PBEsol+U+V (U and V by linear response) run on Ti₉Fe₂₁O₄₀ [P1], element: Fe finished: energy gap at the PBEsol+U+V level = 2.40 eV
PBEsol+U+V (U and V by linear response) run on CuBeO2 [P42/mmc], element: Cu finished: energy gap at the PBEsol+U+V level = 2.37 eV
PBEsol+U+V (U and V by linear response) run on W₂MnBa₄LiO₁₂ [P3m1], element: Mn finished: energy gap at the PBEsol+U+V level = 2.58 eV
PBEsol+U+V (U and V by linear response) run on Fe₂Ni₃Mg₆O₁₂ [C2], element: Fe finished: energy gap at the PBEsol+U+V level = 2.83 eV